Compound & Symmetry & System & Method & Remark & Result \\
\hline
Zn2HgSe3 & P1, No. 1 & - & r2SCAN+D3(BJ) & - & V/N 22 A^3/atom \\
NaBeP & P-6m2 & (11-20) surface, 3.7 Å film & HSE06 & - & electron affinity χ 1.9 eV \\
Y3AgZn2(110) & P4/mmm, No. 123 & d_slab = 7.5 Å & HSE06 & doubtful: it includes the strain energy of another functional's geometry & surface energy 1.1 J m-2 \\
lanthanum yttrium oxide & P-6m2, No. 187 & - & PBEsol & - & V/N 20 A^3/atom \\
Ru3CoNi2 & Cm & - & HSE06 & doubtful: it includes the strain energy of another functional's geometry & heat of formation 0.4 eV/atom \\
V4Co5RhPt2 & Cm, No. 8 & - & optPBE-vdW & - & electronic density of states near the Fermi level (within about 0.4 eV) 1.145 states/eV per atom; energy relative to the composition-weighted average of V2Rh3Pt and V2Co3Pt in their Cmmm forms 5.693 meV atom⁻¹ \\
ordered Cd0.6Zn0.4Se0.2Te0.8 & I-4m2, No. 119 & - & BEEF-vdW & doubtful: it includes the strain energy of another functional's geometry & heat of formation -0.5 eV/atom \\
La3V2N6(101) & I4/mmm, No. 139 & d_slab = 11.4 Å & PET-MAD-S 1.6 (machine-learned potential) & - & surface energy 1.2 J m-2 \\